[BLYP] AuCu2Ti (P4/mmm, No. 123), (110) face, 8.9 Å film: work function = 3.81 eV
[DFT-r2SCAN] S2Ta, two-dimensional crystal: work function = 6.05 eV
[DFT-PBEsol] ordered W0.5Mo0.5 (Cmme, No. 67), (010) face, 4.4 Å film: work function = 4.57 eV
[DFT (LDA)] β-tin-type InSb (I-4m2, No. 119), (100) face, 5.8 Å film: work function = 4.53 eV; vs experimental value: InSb (zincblende, F-43m): work function 4.8 eV (300 K)